Computed values

[PBE+D3(BJ)] W₂MoReS₈ [Imm2], -3.6% uniaxial strain along [100]: distance from W to its farthest first-shell neighbor = 2.419 angstrom, mean strain normal to the load axis = 0.747 %